DFT-HSE06 run on Al₆Cu₂Ir₃Co₃ in Pm (remark: doubtful: it includes the strain energy of another functional's geometry) finished: mixing energy relative to Co₃CuAl₃ and Ir₃CuAl₃ in the R3m structure = -35.13 meV per atom